Computed values

A neutral In self-interstitial in hexagonal In1 S3 Sc1 (space group P63/mmc) (30-atom supercell) was studied in PBE, where its largest shift of a host atom equals 1.299 Å. Neutral F at an interstitial site in 2H-tungsten diselenide (24-atom supercell at +2.4% (0001) epitaxial strain) was studied in PBE+D3(BJ), where its largest shift of a host atom equals 0.996 Å. A neutral Mo self-interstitial in monoclinic Mo1 S1 Se3 W1 (space group Cm) (24-atom supercell) was studied in PBE+D3(BJ), where its largest shift of a host atom equals 0.996 Å. A neutral As self-interstitial in zircon-type yttrium arsenate (space group I41/amd) (36-atom supercell) was studied in PBEsol, where its largest shift of a host atom equals 1.317 Å. Within PBEsol, a neutral S vacancy in monoclinic S2 Se2 Si1 Sn1 (space group C2) (biaxially strained by +3% in the (001) plane (tetragonal {110}), cell of 30 atoms) is found to have a largest shift of a host atom of 0.625 Å. A neutral O self-interstitial in tetragonal Ba2 Ir1 O4 (space group I4/mmm) (35-atom supercell) was studied in r2SCAN, where its largest shift of a host atom equals 0.304 Å. Neutral H at an interstitial site in hexagonal Mo1 Se4 W1 (space group P-6m2) (24-atom supercell) was studied in PBE+D3(BJ), where its largest shift of a host atom equals 0.055 Å. A neutral Ta self-interstitial in monoclinic La1 O8 Ta2 Y1 (space group P2) (24-atom supercell) was studied in PBEsol, where its largest shift of a host atom equals 0.315 Å. Within r2SCAN, a neutral B-on-P antisite (4-fold site) in rhombohedral B1 In1 P2 (space group R3m) (28-atom supercell) is found to have a largest shift of a host atom of 0.251 Å. A neutral Al self-interstitial in orthorhombic Al1 As5 Ga4 (space group Imm2) (30-atom supercell) was studied in PBEsol, where its largest shift of a host atom equals 2.427 Å. Neutral O at an interstitial site in trigonal Al3 As1 P1 Sb1 (space group P3m1) (24-atom supercell) was studied in PBEsol, where its largest shift of a host atom equals 0.410 Å. Within PBEsol, a neutral Cd self-interstitial in defect chalcopyrite cadmium indium telluride (35-atom supercell) is found to have a largest shift of a host atom of 0.390 Å. Neutral Cu at an interstitial site in hexagonal silicon carbide (SiC) (space group P63mc) (32-atom supercell at +3.6% (0001) epitaxial strain) was studied in PBE, where its largest shift of a host atom equals 0.115 Å. Within PBEsol, a neutral N self-interstitial in orthorhombic Ge3 N8 Si3 (space group Imm2) (28-atom supercell) is found to have a largest shift of a host atom of 0.489 Å. Within PBEsol, a neutral O vacancy (site 4 of 6) in Hf3ZrO8 (space group Amm2) (24-atom cell) is found to have a largest shift of a host atom of 0.075 Å. Neutral O at an interstitial site in cubic aluminum antimonide (AlSb) (space group F-43m) (54-atom supercell) was studied in PBEsol, where its largest shift of a host atom equals 0.520 Å. A neutral C self-interstitial in trigonal C1 Ge7 (space group P3m1) (32-atom supercell) was studied in r2SCAN, where its largest shift of a host atom equals 0.763 Å. A neutral Br self-interstitial in tetragonal Br1 Ca1 P1 Sr1 (space group P4/mmm) (32-atom supercell) was studied in PBEsol, where its largest shift of a host atom equals 2.865 Å. Within PBEsol, a neutral Mg self-interstitial in α-magnesium antimonide (45-atom supercell at -1.5% (0001) epitaxial strain) is found to have a largest shift of a host atom of 0.170 Å. Neutral B at an interstitial site in B2 ruthenium aluminide (32-atom supercell) was studied in PBEsol, where its largest shift of a host atom equals 0.470 Å. A neutral Ge self-interstitial in trigonal Ge2 Sc2 Te5 (space group P-3m1) (36-atom supercell) was studied in rev-vdW-DF2, where its largest shift of a host atom equals 0.243 Å. Neutral C at an interstitial site in delafossite PdCrO2 (28-atom supercell) was studied in PBE (remark: not the ground state), where its largest shift of a host atom equals 0.137 Å. Within PBE, a neutral N self-interstitial in orthorhombic In1 N4 Sc2 Y1 (space group Pmm2) (32-atom supercell) is found to have a largest shift of a host atom of 0.655 Å. Within r2SCAN, neutral O at an interstitial site in rhombohedral Ga5 N6 Sc1 (space group R3) (24-atom supercell) is found to have a largest shift of a host atom of 0.614 Å.